DFT results

aqueous etch step in which HF cleaves the Si-O bond of SiF2-O in the ring cluster SiF2O(SiH2O) used to model strained SiO2, 3 additional explicit H₂O, etchant at 1 mol L⁻¹, associative reaction path | ωB97M-V/C-PCM//B3LYP-D4 (remark: this method missed its lab check; no saddle was found, so a constrained structure stands in for it) | G(TS1) − ΣG(isolated reactants) at 25 °C (Si–O bond formation and 2 H transfers) 33.7 kJ mol⁻¹